First-principles data

At the r2SCAN level, the potassium–carbon complex (K_i–C_Si) in alpha-quartz silica (charge +1, atom: O with 1 C at 1.43 Å, 1 Si at 1.66 Å and 1 K at 2.39 Å, 1.4 Å from the defect) shows a ground-state q_Bader(O) of -1.40 e and an O Bader charge variation ΔQ with respect to the perfect lattice of 0.22 e.

According to r²SCAN on r²SCAN+rVV10 geometries, a surface O atom (bonded to 2 Hf, and to Si of the adsorbate; 0.1 Å above the adsorbate-free surface's top heavy atom) beside reacted SiMe3Cl (split into C3H9Si (on O) and Cl (on Hf)) on clean monoclinic HfO2(001) slab (coverage 0.95 per nm²) (remark: the surface is metastable, as it has a lower form; other products may be lower) has a Bader atomic charge q(O) in the electronic ground state of -1.49 e and a final-state partial charge on O from Bader analysis, including the charge of the core hole of -0.88 e.

At the r²SCAN on r²SCAN+rVV10 geometries level, a surface O atom (bonded to 3 Al; accepting an H bond from O; 2.9 Å below the adsorbate-free surface's top heavy atom) beside intact adsorbed WOCl4 on amorphous Al2O3 surface with OH at an areal density of 7.2 nm⁻² (coverage 0.90 per nm²) (remark: one small patch, and a learned potential made the glass; the surface is metastable, as it has a lower form; a bond of the surface opens) shows a Bader atomic charge q(O) in the electronic ground state of -1.64 e and a final-state partial charge on O from Bader analysis, including the charge of the core hole of -0.94 e.